DFT results

| compound | space group | theory | shear modulus [GPa] | Young's modulus [GPa] |
|---|---|---|---|---|
| Ti$_{4}$GaB$_{6}$ | No. 65 | DFT-PBEsol | 192.6 | 448 |
| CaPd$_{3}$Ti$_{4}$O$_{12}$ | No. 204 | DFT-r2SCAN | 107 | 279 |